First-principles data

* tetragonal LaAu4 [I4/mmm, No. 139], (001) surface: r2SCAN specific surface energy 0.87 J m⁻²